low-density a-InGaZnO4 model with ρ = 5.53 g·cm⁻³, O atom (bonded to 1 In, 1 Ga and 1 Zn at 1.84 to 2.07 Å), quenched structure 8, no defects; HSE06 on r2SCAN geometries (remark: such values missed their lab check; a learned potential made the glass); quadrupole coupling C_Q of ¹⁷O 5.60 MHz